First-principles data

| crystal | space group | case | method | remark | maximum PF/τ at 300 K [×10¹⁰ W/(m K² s)] | maximum PF/τ at 600 K [×10¹⁰ W/(m K² s)] | maximum PF/τ at 900 K [×10¹⁰ W/(m K² s)] |
|---|---|---|---|---|---|---|---|
| hexagonal TbAuSn | No. 186 | n-type carriers | r2SCAN+SOC | The undoped crystal's own electrons and holes change the coefficient by 10 μV/K or more up to 10²¹ per cm³ at 300 K, up to 10²¹ at 600 K and up to 10²¹ at 900 K, and the second set's often at heavier doping and lower temperature too. Those values hang on the overlap, and on giving electrons and holes the same relaxation time. r2SCAN can close a real gap. In the DFT code and without spin-orbit coupling, HSE06 gives these bands no gap | 6.5 | 17 | 23 |